Q: What does HSE06 on r2SCAN geometries give for an O atom (bonded to 3 In and 1 Ga at 2.10 to 2.23 Å) in amorphous In-Ga mixed oxide with a molar In-to-Ga ratio of 1:2 (defect-free, quenched sample 1) (remark: such values missed their lab check; a learned potential made the glass)?
A: The electric quadrupole coupling constant C_Q of the O-17 nucleus is -1.80 MHz.

Task: estimate the r2SCAN+rVV10 result for anatase TiO₂ (101) (bulk I41/amd, free-standing slab, 4 cation layers) (in-plane lattice relaxed, with areas as cut, bare) (remark: not checked against measurements).
Answer: average net cation charge from Bader analysis in cation layer 1 from the surface, mean of both surfaces 2.30 e and average net cation charge from Bader analysis in cation layer 2 from the surface, mean of both surfaces 2.35 e